Calculated properties

compound & space group & case & theory & remark & result \\
\hline
ordered Ta$_{0.5}$Nb$_{0.5}$Se$_{4}$ & P422, No. 89 & - & GGA-PBEsol & - & mean density of states in a window of roughly ±0.2 eV centred on E$_{F}$ 0.258 states/eV per atom \\
HfTa$_{2}$SiC$_{4}$ & P3m1, No. 156 & - & GGA-PBEsol & - & mean density of states in a window of roughly ±0.2 eV centred on E$_{F}$ 0.532 states/eV per atom; G$_{Hill}$ 63.61 GPa; Young's modulus E in the Hill approximation 171.9 GPa; elastic tensor component C$_{11}$ 305.8 GPa; elastic tensor component C$_{12}$ 133.4 GPa; elastic tensor component C$_{13}$ 151.8 GPa \\
TiRu$_{2}$RhAl$_{2}$ & P4mm, No. 99 & - & r²SCAN & - & mean density of states in a window of roughly ±0.2 eV centred on E$_{F}$ 0.313 states/eV per atom \\
B2 RuGa & - & (001)-plane biaxial strain: -0.75% & HSEsol & - & mean density of states in a window of roughly ±0.2 eV centred on E$_{F}$ 0.527 states/eV per atom; ⟨v$_{F}$⟩ 8.273 10⁵ m/s \\
ordered Ta$_{3}$Te$_{1.5}$S$_{0.5}$ & Amm2, No. 38 & - & HSE06+D3(BJ) & doubtful & mean density of states in a window of roughly ±0.2 eV centred on E$_{F}$ 0.496 states/eV per atom \\
CuBi & Pmma, No. 51 & (001)-plane biaxial strain: -2% & r2SCAN+D3(BJ) & doubtful & mean density of states in a window of roughly ±0.2 eV centred on E$_{F}$ 0.290 states/eV per atom \\
Ca$_{3}$Mg & Cmcm, No. 63 & ε = +1.5% along [001], all other strain components zero & r²SCAN & - & mean density of states in a window of roughly ±0.2 eV centred on E$_{F}$ 1.111 states/eV per atom; stress along the uniaxial loading direction (positive for tension) 0.445 GPa \\
Fe7Pt & Pmmm & - & r²SCAN & - & mean density of states in a window of roughly ±0.2 eV centred on E$_{F}$ 0.448 states/eV per atom; spin polarization ratio near the Fermi energy -41.75 %; G$_{Hill}$ 76.66 GPa; Young's modulus E in the Hill approximation 202.8 GPa; highest spin magnetic moment among all atomic sites 3.064 μ_B; ν$_{VRH}$ 0.323 \\
Zr$_{2}$TiSe$_{3}$Te$_{3}$ & P3m1, No. 156 & under 1.5 GPa pressure & HSE06+D3(BJ) & - & mean density of states in a window of roughly ±0.2 eV centred on E$_{F}$ 0.161 states/eV per atom \\
CrRh$_{4}$ & I4/m, No. 87 & -3% biaxial strain in (001), no Poisson relaxation & GGA-PBEsol & - & mean density of states in a window of roughly ±0.2 eV centred on E$_{F}$ 1.131 states/eV per atom; spin polarization ratio near the Fermi energy 4.20 %; highest spin magnetic moment among all atomic sites 0.553 μ_B; strain energy E$_{s}$ 49.06 meV per atom; average in-plane stress (σ$_{xx}$ + σ$_{yy}$)/2 (tensile > 0) -21.19 GPa \\
Li3MgCd4 & P-4m2 & - & r²SCAN & - & mean density of states in a window of roughly ±0.2 eV centred on E$_{F}$ 0.262 states/eV per atom \\
Ti$_{2}$Zn$_{3}$Rh$_{3}$ & R$\bar{3}$m, No. 166 & - & WC & - & mean density of states in a window of roughly ±0.2 eV centred on E$_{F}$ 1.018 states/eV per atom \\
Ni$_{5}$GaP & P4/mmm, No. 123 & +2% biaxial strain in (100), no Poisson relaxation & GGA-PBEsol & - & mean density of states in a window of roughly ±0.2 eV centred on E$_{F}$ 0.199 states/eV per atom; strain energy E$_{s}$ 11.87 meV per atom; average in-plane stress (σ$_{xx}$ + σ$_{yy}$)/2 (tensile > 0) 8.428 GPa \\
PuSe$_{2}$ (plutonium diselenide) & P4/nmm, No. 129 & (001)-plane biaxial strain: +1.5% & optB86b-vdW & - & mean density of states in a window of roughly ±0.2 eV centred on E$_{F}$ 1.967 states/eV per atom; spin polarization ratio near the Fermi energy 91.86 %; highest spin magnetic moment among all atomic sites 5.009 μ_B \\
L12 PdCu3 & Pm-3m & -1.5% uniaxial strain along [110] & r2SCAN+rVV10 & doubtful: the k-mesh, or the interpolation on it, may be too coarse & mean density of states in a window of roughly ±0.2 eV centred on E$_{F}$ 0.355 states/eV per atom; ⟨v$_{F}$⟩ 7.327 10⁵ m/s \\
PbHg$_{2}$Te$_{3}$ & P$\bar{3}$m1, No. 164 & under 3 GPa pressure & revTPSS & - & mean density of states in a window of roughly ±0.2 eV centred on E$_{F}$ 0.311 states/eV per atom \\
V$_{3}$MnIr$_{4}$ & Cmmm, No. 65 & - & r²SCAN & doubtful & mean density of states in a window of roughly ±0.2 eV centred on E$_{F}$ 0.656 states/eV per atom; spin polarization ratio near the Fermi energy -20.16 %; highest spin magnetic moment among all atomic sites 3.323 μ_B \\
VPd$_{5}$ & Cmmm, No. 65 & (100)-plane biaxial strain: -2.4% & SOGGA & - & mean density of states in a window of roughly ±0.2 eV centred on E$_{F}$ 0.981 states/eV per atom; spin polarization ratio near the Fermi energy 8.78 %; highest spin magnetic moment among all atomic sites 0.179 μ_B; strain energy E$_{s}$ 13.55 meV per atom; average in-plane stress (σ$_{xx}$ + σ$_{yy}$)/2 (tensile > 0) -6.827 GPa \\
Mo (molybdenum) & P6/mmm, No. 191 & - & r²SCAN & - & mean density of states in a window of roughly ±0.2 eV centred on E$_{F}$ 1.286 states/eV per atom; ⟨v$_{F}$⟩ 4.238 10⁵ m/s \\
SrTlO$_{3}$ & Pm$\bar{3}$m, No. 221 & same cell size and shape as BaTlO$_{3}$ & AM05 & - & mean density of states in a window of roughly ±0.2 eV centred on E$_{F}$ 0.484 states/eV per atom \\
PdNiGe$_{2}$ & P2$_{1}$/m, No. 11 & under 3 GPa pressure & DFT-LDA & - & mean density of states in a window of roughly ±0.2 eV centred on E$_{F}$ 0.335 states/eV per atom \\
PbCdSe$_{2}$ & P4/mmm, No. 123 & - & DFT-LDA & - & mean density of states in a window of roughly ±0.2 eV centred on E$_{F}$ 0.188 states/eV per atom; ⟨v$_{F}$⟩ 6.187 10⁵ m/s \\
MoZrW$_{2}$C$_{4}$ & P2/m, No. 10 & - & AM05 & - & mean density of states in a window of roughly ±0.2 eV centred on E$_{F}$ 0.463 states/eV per atom \\
Ag$_{3}$Sn & P6$_{3}$/mmc, No. 194 & (10$\bar{1}$0)-plane biaxial strain: +1.6% & r2SCAN-L & doubtful & mean density of states in a window of roughly ±0.2 eV centred on E$_{F}$ 0.277 states/eV per atom \\
Fe$_{4}$CoNi$_{3}$ & P4/mmm, No. 123 & - & BEEF-vdW & - & mean density of states in a window of roughly ±0.2 eV centred on E$_{F}$ 0.770 states/eV per atom; spin polarization ratio near the Fermi energy -50.66 %; highest spin magnetic moment among all atomic sites 2.608 μ_B \\
HfPdAg & I4mm, No. 107 & ε = +1% along [110], all other strain components zero & HSE & - & mean density of states in a window of roughly ±0.2 eV centred on E$_{F}$ 0.259 states/eV per atom; ⟨v$_{F}$⟩ 7.278 10⁵ m/s \\
Pd$_{2}$HfGe$_{2}$ & I4/mmm, No. 139 & - & r²SCAN & - & mean density of states in a window of roughly ±0.2 eV centred on E$_{F}$ 0.472 states/eV per atom \\
LuIn$_{4}$ & P2$_{1}$/m, No. 11 & - & HSEsol & - & mean density of states in a window of roughly ±0.2 eV centred on E$_{F}$ 0.384 states/eV per atom \\
Ti5Nb & Amm2 & -3% uniaxial strain along [001] & BLYP & - & mean density of states in a window of roughly ±0.2 eV centred on E$_{F}$ 1.430 states/eV per atom \\
Hf$_{2}$Ir$_{3}$Ni$_{3}$ & Pmmm, No. 47 & (010)-plane biaxial strain: +0.75% & DFT-LDA & - & mean density of states in a window of roughly ±0.2 eV centred on E$_{F}$ 0.886 states/eV per atom \\
V$_{5}$Ir & Cmmm, No. 65 & +3% biaxial strain in (100), no Poisson relaxation & r²SCAN & - & mean density of states in a window of roughly ±0.2 eV centred on E$_{F}$ 0.854 states/eV per atom; average in-plane stress (σ$_{xx}$ + σ$_{yy}$)/2 (tensile > 0) 13.22 GPa \\
Zr5Te4 & I4/m & -4.5% biaxial strain in the (001) plane, other dimensions held & r²SCAN & - & mean density of states in a window of roughly ±0.2 eV centred on E$_{F}$ 0.525 states/eV per atom; strain energy E$_{s}$ 61.79 meV per atom; average in-plane stress (σ$_{xx}$ + σ$_{yy}$)/2 (tensile > 0) -9.508 GPa \\